First-principles data

FeCo2Pt2Pd3 (P4/nmm), (2+2) SL
functional: PBEsol+SOC
D(E) averaged from about 0.4 eV below to about 0.4 eV above E_F: 1.064 states/eV per atom
maximum spin magnetic moment on a single atom: 2.923 μ_B
maximum absolute site-resolved orbital moment m_orb: 0.093 μ_B

FeCoNiPt (Pmm2), (1+1) SL
functional: PBEsol
D(E) averaged from about 0.4 eV below to about 0.4 eV above E_F: 0.903 states/eV per atom
DOS spin polarization near E_F: -38.60 %
maximum spin magnetic moment on a single atom: 2.880 μ_B